Computed values

Compound, Space group, Case, Method, Remark, Result
Al2Cu, -, "slab cut parallel to the (101) plane, approximately 8 Å thick, with Rh on the outermost Cu sites", r2SCAN meta-GGA, -, electronic density of states near the Fermi level (within about 0.2 eV) 0.415 states/eV per atom
IrMoO5(010), Amm2, d_slab = 3.9 Å, revPBE, -, electronic density of states near the Fermi level (within about 0.2 eV) 0.249 states/eV per atom
NbSnS2Se2, Pm, "2D form, N = 3 layers", rev-vdW-DF2, -, electronic density of states near the Fermi level (within about 0.2 eV) 0.395 states/eV per atom
rutile MoO2(001), P42/mnm, d_slab = 4.0 Å, DFT (PBEsol), -, electronic density of states near the Fermi level (within about 0.2 eV) 0.289 states/eV per atom
InTe(001), Fm-3m, d_slab = 12.6 Å, DFT (PBE), -, electronic density of states near the Fermi level (within about 0.2 eV) 0.430 states/eV per atom
WC(10-10), P63/mmc, d_slab = 10.1 Å, DFT (PBE), -, electronic density of states near the Fermi level (within about 0.2 eV) 0.347 states/eV per atom
MoCrO4(100), Cmmm, d_slab = 13.0 Å, DFT (PBE), not the ground state, electronic density of states near the Fermi level (within about 0.2 eV) 0.408 states/eV per atom; spin polarization near E_F 59.83 %; highest spin magnetic moment among all atomic sites 2.627 Bohr magnetons
WReS3Te, P21/m, "2D form, N = 2 layers", DFT-LDA, -, electronic density of states near the Fermi level (within about 0.2 eV) 0.435 states/eV per atom
ordered W0.8Mo0.2(010), Fmmm, d_slab = 4.5 Å, optB88-vdW, doubtful, electronic density of states near the Fermi level (within about 0.2 eV) 1.022 states/eV per atom
GeSi3C, Cm, -, DFT (PBE), -, electronic density of states near the Fermi level (within about 0.2 eV) 0.042 states/eV per atom
rutile-type RuO2(001), -, d_slab = 10.8 Å, DFT (PBE), -, electronic density of states near the Fermi level (within about 0.2 eV) 0.437 states/eV per atom
ordered Pd2Ge0.5Si0.5, C2/m, -, DFT (PBE), -, electronic density of states near the Fermi level (within about 0.2 eV) 0.339 states/eV per atom
LaFeSi(100), P4/nmm, d_slab = 4.0 Å, vdW-DF-C09, -, electronic density of states near the Fermi level (within about 0.2 eV) 0.426 states/eV per atom; spin polarization near E_F -42.93 %; highest spin magnetic moment among all atomic sites 1.197 Bohr magnetons
ordered PtGe0.5Si0.5, -, "slab cut parallel to the (010) plane, roughly 12 angstroms thick, using the ordered phase's crystallographic axes", DFT (PBE), -, electronic density of states near the Fermi level (within about 0.2 eV) 0.448 states/eV per atom
ordered W0.5Mo0.5Si2, -, "slab cut parallel to the (100) plane, t_film ≈ 8 Å, surface ∥ parent {001}_tet", r2SCAN meta-GGA, -, electronic density of states near the Fermi level (within about 0.2 eV) 0.416 states/eV per atom
CdNiSe2(11-20), R3m, d_slab = 4.1 Å, DFT (PBE), -, electronic density of states near the Fermi level (within about 0.2 eV) 0.727 states/eV per atom; spin polarization near E_F 21.59 %; highest spin magnetic moment among all atomic sites 0.447 Bohr magnetons
SnCuO2, P4mm, "sheet, 3 layers", PBE+D3(BJ), "doubtful: the k-mesh, or the interpolation on it, may be too coarse", electronic density of states near the Fermi level (within about 0.2 eV) 0.386 states/eV per atom
ZrN, -, "(10-10) film, about 8 Å thick, with Ta for the outermost Zr", r2SCAN meta-GGA, -, electronic density of states near the Fermi level (within about 0.2 eV) 0.241 states/eV per atom
L10 AuAg, P4/mmm, -, DFT (PBEsol), -, electronic density of states near the Fermi level (within about 0.2 eV) 0.299 states/eV per atom; average v_F 12.10 10⁵ m/s
CsCl-type RuSi, Pm-3m, "(110) surface, 8.2 Å film", DFT (PBE), doubtful, electronic density of states near the Fermi level (within about 0.2 eV) 0.468 states/eV per atom
MnP-type PtGe, Pnma, -, PBE+rVV10L, -, electronic density of states near the Fermi level (within about 0.2 eV) 0.256 states/eV per atom
Ag2CuSn(100), Pmn21, d_slab = 4.6 Å, DFT (PBE), -, electronic density of states near the Fermi level (within about 0.2 eV) 0.498 states/eV per atom
Fe2B(101), I4/mcm, d_slab = 4.8 Å, DFT (PBEsol), -, electronic density of states near the Fermi level (within about 0.2 eV) 0.820 states/eV per atom; spin polarization near E_F -45.92 %; highest spin magnetic moment among all atomic sites 2.265 Bohr magnetons
Ni3Fe, -, "slab cut parallel to the (111) plane, approximately 8 Å thick, with Pt on the outermost Ni sites", revPBE, -, electronic density of states near the Fermi level (within about 0.2 eV) 0.716 states/eV per atom; spin polarization near E_F -57.96 %; highest spin magnetic moment among all atomic sites 2.995 Bohr magnetons
W2Ag(001), Fmmm, d_slab = 13.9 Å, WC, -, electronic density of states near the Fermi level (within about 0.2 eV) 0.850 states/eV per atom
fluorite-type CoSi2, Fm-3m, -, DFT (PBE), -, electronic density of states near the Fermi level (within about 0.2 eV) 0.339 states/eV per atom; average v_F 7.524 10⁵ m/s
MoC, -, "(10-10) film, about 8 Å thick, with As for the outermost C", DFT (PBEsol), -, electronic density of states near the Fermi level (within about 0.2 eV) 0.727 states/eV per atom
VZn3(111), Pm-3m, d_slab = 8.7 Å, WC, -, electronic density of states near the Fermi level (within about 0.2 eV) 1.048 states/eV per atom
Pd(111), -, d_slab = 13.4 Å, DFT-LDA, -, electronic density of states near the Fermi level (within about 0.2 eV) 2.222 states/eV per atom
VW2N3(010), Amm2, d_slab = 8.5 Å, DFT (PBE), -, electronic density of states near the Fermi level (within about 0.2 eV) 0.496 states/eV per atom
Hf3SSe2Te3, Cm, "2D form, N = 2 layers", PBE+D3(BJ), -, electronic density of states near the Fermi level (within about 0.2 eV) 0.217 states/eV per atom
tetragonal BaFe2As2(101), I4/mmm, d_slab = 3.8 Å, DFT (PBEsol), doubtful, electronic density of states near the Fermi level (within about 0.2 eV) 1.040 states/eV per atom